DFT (r2SCAN) run on ScCuGe2 [P4/nmm] finished: calculated density = 6.35 g/cm3, energy relative to competing phases = 92 meV/atom, cohesive energy per atom = 4.36 eV per atom, electronic density of states at the Fermi level N(EF) = 0.40 per eV per atom
DFT (r2SCAN) run on CaLaSi2 [Amm2] finished: calculated density = 3.95 g/cm3, energy relative to competing phases = 26 meV/atom, cohesive energy per atom = 4.54 eV per atom, electronic density of states at the Fermi level N(EF) = 0.65 per eV per atom
DFT (r2SCAN) run on MgScRhO4 [Imma] finished: calculated density = 4.92 g/cm3, energy relative to competing phases = 9 meV/atom, cohesive energy per atom = 5.76 eV per atom
DFT (r2SCAN) run on La2Rh2Ga [C2/c] finished: calculated density = 8.34 g/cm3, energy relative to competing phases = 2 meV/atom, cohesive energy per atom = 5.17 eV per atom, electronic density of states at the Fermi level N(EF) = 0.45 per eV per atom
DFT (r2SCAN) run on Pd5GaP [P4/mmm] finished: calculated density = 10.17 g/cm3, energy relative to competing phases = -18 meV/atom, cohesive energy per atom = 4.40 eV per atom, electronic density of states at the Fermi level N(EF) = 0.12 per eV per atom
DFT (r2SCAN) run on KSrBi2O6 [R3] finished: calculated density = 6.32 g/cm3, energy relative to competing phases = 63 meV/atom, cohesive energy per atom = 4.02 eV per atom, electronic density of states at the Fermi level N(EF) = 0.28 per eV per atom
r²SCAN+rVV10 run on NaLaPo2 [R-3m] finished: calculated density = 6.63 g/cm3, energy relative to competing phases = -35 meV/atom, cohesive energy per atom = 3.94 eV per atom
DFT (r2SCAN) run on Eu2NF2 [P3m1] finished: calculated density = 7.44 g/cm3, energy relative to competing phases = 119 meV/atom, cohesive energy per atom = 4.97 eV per atom, electronic density of states at the Fermi level N(EF) = 1.34 per eV per atom
DFT (r2SCAN) run on Cu2Al3Ge [R3m] finished: calculated density = 4.95 g/cm3, cohesive energy per atom = 3.87 eV per atom, electronic density of states at the Fermi level N(EF) = 0.26 per eV per atom
DFT (r2SCAN) run on Sr2BiGaO6 [R-3] finished: calculated density = 7.01 g/cm3, energy relative to competing phases = 20 meV/atom, cohesive energy per atom = 4.76 eV per atom
r²SCAN+rVV10 run on LuYO2Cl2 [P4mm] finished: calculated density = 6.25 g/cm3, energy relative to competing phases = 27 meV/atom, cohesive energy per atom = 6.33 eV per atom
DFT-PBE run on ThRuSb [F-43m] finished: calculated density = 10.02 g/cm3, energy relative to competing phases = 110 meV/atom, cohesive energy per atom = 5.83 eV per atom, electronic density of states at the Fermi level N(EF) = 2.18 per eV per atom
r²SCAN+rVV10 run on MoN2 [I-42d] finished: calculated density = 2.87 g/cm3, cohesive energy per atom = 5.27 eV per atom
r²SCAN+rVV10 run on RbCaI3 [Pnma] finished: calculated density = 4.12 g/cm3, energy relative to competing phases = -18 meV/atom, cohesive energy per atom = 3.30 eV per atom
DFT (r2SCAN) run on Pd7InPo2 [P4mm] finished: calculated density = 11.65 g/cm3, energy relative to competing phases = 24 meV/atom, cohesive energy per atom = 3.85 eV per atom, electronic density of states at the Fermi level N(EF) = 0.53 per eV per atom
r²SCAN+rVV10 run on CsCl-type FeRh finished: calculated density = 9.94 g/cm3, energy relative to competing phases = -30 meV/atom, cohesive energy per atom = 5.60 eV per atom, electronic density of states at the Fermi level N(EF) = 0.84 per eV per atom